Calculated properties

The point defect W_Hf in monoclinic HfO2 [P2_1/c, no. 14] (charge +1, spin 1/2, about C1 symmetry, nucleus: Hf with 7 O at 2.04 to 2.28 Å, 3.41 Å from the atom with the most spin) was studied in PBEsol on HSE06 geometries (remark: hardly checked against measurements for such a metal; the isotropic part lacks core polarization), where its ¹⁷⁷Hf Fermi contact hyperfine interaction equals 7.20 MHz and its dipolar ¹⁷⁷Hf hyperfine coupling constant T (A∥ = a_iso + 2T) equals 0.78 MHz.